| Formula | Space group | Case | Method | Remark | Result | expt. |
|---|---|---|---|---|---|---|
| LiO2 | Pbca | (001) surface, 11.0 Å film | r²SCAN | - | computed band-gap energy 0.58 eV | - |
| CaMn4Al8 | I4/mmm, #139 | neutral aluminum-on-manganese antisite (Al_Mn), 26-atom supercell, referenced to the pure elements | r²SCAN | not the ground state; doubtful: it includes the strain energy of another functional's geometry | formation enthalpy -0.31 eV | - |
| BiGaO3 | Pmc21 | - | DD-RSH-CAM | - | computed largest gap near E_F 4.259 eV; computed energy gap between occupied and unoccupied states 4.259 eV | - |
| Ca2PtAuN | P4/mmm, #123 | substitutional phosphorus impurity at the nitrogen site (P_N), sublattice concentration 1/8 | r2SCAN+SOC | doubtful: it includes the strain energy of another functional's geometry | energy of substitution 0.81 eV | - |
| ZrInSb2 | Amm2, #38 | - | r²SCAN | - | mean atomic volume 25.1 A^3/atom | - |
| Pd5HgAs | P4/mmm | Cu substituting for Pd (12-fold site), 1 in 20 | SevenNet-l3i5 (machine-learned potential) | - | energy of substitution 0.21 eV | - |
| Hf2Pt3Pd | P4mm | (110) surface, 9.7 Å film | r²SCAN | - | computed band-gap energy 0.00 eV | - |
| MgTi2C | R3m, #160 | (11-20)-oriented surface, 7.7 Å thick | HSE06 | - | DOS within ~0.2 eV of E_F 0.402 states/eV per atom | - |
| FeRhPd | P4/nmm, #129 | (110)-oriented surface, 7.6 Å thick | MACE-MPA-0 (machine-learned potential) | - | surface energy 1.86 J/m² | - |
| Sc2H2ClBr3 | P3m1 | Te substituting for Br (site 3 of 3), 1 in 12 | HSE06+D3(BJ) | doubtful: it includes the strain energy of another functional's geometry | energy of substitution 3.06 eV | - |
| KEuPdO3 | C2/m, #12 | (100)-oriented surface, 6.3 Å thick | PBEsol | - | maximum local spin moment 6.226 μ_B | - |
| Cs2NaFeCl6 | I4/mmm, #139 | substitutional selenium impurity at the chlorine site (Se_Cl), sublattice concentration 1/18 | HSE06 | - | energy of substitution 3.17 eV | - |
| BeHg5Te6 | Cm | (010) surface, 6.7 Å film | SevenNet-l3i5+D3(BJ) (machine-learned potential) | - | surface energy 0.28 J/m² | - |
| LaY14Zr | P4/mmm, #123 | neutral lanthanum-on-yttrium antisite (La_Y) (site 4 of 5), 32-atom supercell | HSE03 | - | DOS within ~0.4 eV of E_F 1.435 states/eV per atom | - |
| Rh3CuAl2 | P4/mmm, #123 | substitutional gallium impurity at the aluminum site (Ga_Al), sublattice concentration 1/8 | PBEsol | - | energy of substitution 0.70 eV | - |
| CeO | Fm-3m, #225 | (001)-oriented surface, 12.3 Å thick | GAM | - | surface energy 0.78 J/m² | - |
| ZrNbSb | I4/mmm | - | PET-OMAD-S (machine-learned potential) | - | lowest ω_opt(Γ) (< 0 if imaginary) 81.78 cm-1 | - |
| 1T-PtS2 | - | - | HSE06+D3(BJ) | - | computed band-gap energy 0.62 eV | band gap 0.95 eV |
| CdI2-type CoBr2 | - | 2D sheet, 1-layer slab | r2SCAN+rVV10 | - | magnetic moment per atom 1.00 μB per atom | - |
| delafossite PdCoO2 | - | substitutional copper impurity at the palladium site (Cu_Pd), sublattice concentration 1/7 | PBEsol | doubtful: the average over energy may be far from the value at the Fermi level itself, and can even change the other way | DOS within ~0.4 eV of E_F 0.343 states/eV per atom | - |
| MnCr2O8 | P-3, #147 | 2D sheet, 2 layers thick | r2SCAN+rVV10 | - | average electron effective mass 2.29 m₀ | - |
| Fe6BSi2 | P31m, #157 | neutral boron-on-silicon antisite (B_Si), 27-atom supercell, referenced to the pure elements | PET-OMat-S (machine-learned potential) | - | formation enthalpy 0.78 eV | - |
| Rh2Pt4In5Sn3 | Pm | - | PET-OMat-S (machine-learned potential) | - | G_Hill 26.96 GPa; VRH-averaged elastic modulus E 74.15 GPa; frequency of the highest optical mode at Γ in the computed cell 184.6 cm-1; mixing enthalpy with respect to R-3m RhPt2Sn4 and R-3m RhPt2In4 2.939 meV/atom; ν_H 0.375; aggregate compressional wave velocity V_P 3.578 km/s | - |
| HfRe3S4Te4 | R3m, #160 | neutral sulfur vacancy (V_S) (next to 1 Hf and 2 Re), 24-atom supercell | PBEsol | - | DOS within ~0.4 eV of E_F 0.532 states/eV per atom | - |